{"compound": "bixbyite In2O3", "system": "zinc–hydrogen complex (Zn_In–H_i), charge +1, spin 1/2, on the In site with 6 O at a mean 2.19 Å, about C1 symmetry, nucleus: In with 6 O at 2.13 to 2.29 Å, 4.79 Å from the atom with the most spin", "method": "HSE06", "remark": "the isotropic part lacks core polarization", "¹¹⁵In isotropic hyperfine constant [MHz]": -45.5, "¹¹⁵In anisotropic HF coupling A_aniso (A∥ = A_iso + 2A_aniso) [MHz]": 1.46}
{"compound": "InGaZnO4", "space_group": "P2/m, No. 10", "system": "iridium-for-gallium substitution (Ir_Ga), Ga and Zn ordered in rows, charge +3, spin 1/2, about Cs symmetry, nucleus: In with 6 O at 2.15 to 2.23 Å, 4.87 Å from the atom with the most spin", "method": "HSE06", "remark": "the isotropic part lacks core polarization", "¹¹⁵In isotropic hyperfine constant [MHz]": -12.8, "¹¹⁵In anisotropic HF coupling A_aniso (A∥ = A_iso + 2A_aniso) [MHz]": -0.17}